Computed values

r²SCAN gives CuIrS2 [R-3m] a field gradient Vzz (Ir) of 13.8 ×10²¹ V/m² and a field gradient's asymmetry (Ir) of 0.00.